Simulation summary

When one triplet O2 molecule in amorphous Sc2O3 (at one cell's lowest site, centred 2.02 Å from the nearest atom of the undisturbed glass, closest contact O to O 2.40 Å, at rest) is calculated with r2SCAN+rVV10 (remark: a learned potential made the glass; bonds of the glass change; the search can miss sites where the gas takes an electron or reacts), the harmonic wavenumber of the guest with the glass held still (highest mode) is 1390 cm-1, the harmonic wavenumber of the guest with the glass held still (2nd highest mode) is 290 cm-1, the harmonic wavenumber of the guest with the glass held still (3rd highest mode) is 230 cm-1, the harmonic wavenumber of the guest with the glass held still (4th highest mode) is 220 cm-1, the harmonic wavenumber of the guest with the glass held still (5th highest mode) is 170 cm-1 and the harmonic wavenumber of the guest with the glass held still (6th highest mode) is 140 cm-1.
We ran r2SCAN+rVV10 on one triplet O2 molecule in non-crystalline Nb2O5 (at one cell's lowest site, centred 1.17 Å from the nearest atom of the undisturbed glass, closest contact O to O 2.67 Å, at rest) (remark: a learned potential made the glass; bonds of the glass change; the search can miss sites where the gas takes an electron or reacts; counted from a lower form of the glass) and found that its harmonic wavenumber of the guest with the glass held still (highest mode) is 1600 cm-1, its harmonic wavenumber of the guest with the glass held still (2nd highest mode) is 180 cm-1, its harmonic wavenumber of the guest with the glass held still (3rd highest mode) is 170 cm-1, its harmonic wavenumber of the guest with the glass held still (4th highest mode) is 150 cm-1, its harmonic wavenumber of the guest with the glass held still (5th highest mode) is 100 cm-1 and its harmonic wavenumber of the guest with the glass held still (6th highest mode) is 90 cm-1.
When one NH3 molecule in non-crystalline GeSe2 (at one cell's lowest site, centred 1.65 Å from the nearest atom of the undisturbed glass, closest contact N to Ge 2.00 Å, at rest) is calculated with r2SCAN+rVV10 (remark: a learned potential made the glass; bonds of the glass change), the harmonic wavenumber of the guest with the glass held still (7th highest mode) is 800 cm-1, the harmonic wavenumber of the guest with the glass held still (8th highest mode) is 760 cm-1, the harmonic wavenumber of the guest with the glass held still (9th highest mode) is 480 cm-1, the harmonic wavenumber of the guest with the glass held still (10th highest mode) is 250 cm-1, the harmonic wavenumber of the guest with the glass held still (11th highest mode) is 210 cm-1 and the harmonic wavenumber of the guest with the glass held still (12th highest mode) is 160 cm-1.